Ta3NbP4 in Imm2
functional: r²SCAN+SOC
average DOS within approximately ±0.2 eV of the Fermi level: 0.147 states/eV per atom

HfPtSi2 in Pmn21, (010) surface, 11.4 Å film
functional: DFT-PBEsol
remark: doubtful
average DOS within approximately ±0.2 eV of the Fermi level: 0.369 states/eV per atom

tetragonal SnCu₈(001) in I4/mmm, 5.6 Å film
functional: HISS
average DOS within approximately ±0.2 eV of the Fermi level: 0.260 states/eV per atom

MnCoAlB2 in Amm2, (010) surface, 8.7 Å film
functional: DFT (r2SCAN)
average DOS within approximately ±0.2 eV of the Fermi level: 0.545 states/eV per atom

monoclinic ordered In₀.₇₅Al₀.₂₅Sb(100) in C2/m, 21.0 Å film
functional: hybrid DFT (HSE06)
average DOS within approximately ±0.2 eV of the Fermi level: 0.397 states/eV per atom

orthorhombic AuCaSr₂(110) in Pnma, 9.4 Å film
functional: MS-PBEl
average DOS within approximately ±0.2 eV of the Fermi level: 0.885 states/eV per atom

tetragonal ZnRu₃Si₂(101) in P4/mmm, 11.1 Å film
functional: DFT-PBEsol
remark: doubtful
average DOS within approximately ±0.2 eV of the Fermi level: 0.660 states/eV per atom

tetragonal CuUSb₂ in P4/nmm
functional: BEEF-vdW
average DOS within approximately ±0.2 eV of the Fermi level: 1.354 states/eV per atom
degree of spin polarisation around E_F: 80.74 %
max. atomic spin moment m_s: 2.356 Bohr magnetons

rhombohedral YLaPS(112̄0) in R3m, 4.0 Å film
functional: DFT-PBEsol
remark: doubtful
average DOS within approximately ±0.2 eV of the Fermi level: 0.644 states/eV per atom

trigonal AgPt₈(0001) in P3̄1m, 13.6 Å film
functional: r²SCAN+SOC
remark: doubtful
average DOS within approximately ±0.2 eV of the Fermi level: 1.404 states/eV per atom

monoclinic Y₆C₂N in C2/m
functional: DFT-PBEsol
average DOS within approximately ±0.2 eV of the Fermi level: 0.906 states/eV per atom
modulus of rigidity (Hill average): 31.68 GPa
modulus of elasticity (Hill average): 82.65 GPa
ν_H: 0.304
polycrystalline longitudinal elastic wave velocity v_l: 4.797 km/s
speed of sound (shear waves, polycrystal): 2.544 km/s

hexagonal In₃CuIr₂Mg₃(101̄0) in P6̄2m, 6.6 Å film
functional: hybrid DFT (HSE06)
average DOS within approximately ±0.2 eV of the Fermi level: 0.305 states/eV per atom

monoclinic NiMoB₂(110) in P2₁/m, 11.6 Å film
functional: DFT (r2SCAN)
average DOS within approximately ±0.2 eV of the Fermi level: 0.412 states/eV per atom

rhombohedral Cu₂Ag₅(112̄0) in R3̄m, 4.2 Å film
functional: AM05
remark: doubtful
average DOS within approximately ±0.2 eV of the Fermi level: 0.257 states/eV per atom

trigonal GaCu₄Pd₇(101̄0) in P3̄m1, 3.7 Å film
functional: rev-vdW-DF2
average DOS within approximately ±0.2 eV of the Fermi level: 0.635 states/eV per atom

Fe3Al, (10-10) film, about 9 Å thick ({10-10} on the underlying hexagonal axes), with Mn for the outermost Fe
functional: DFT-PBEsol
average DOS within approximately ±0.2 eV of the Fermi level: 1.013 states/eV per atom
degree of spin polarisation around E_F: -9.78 %
max. atomic spin moment m_s: 1.849 Bohr magnetons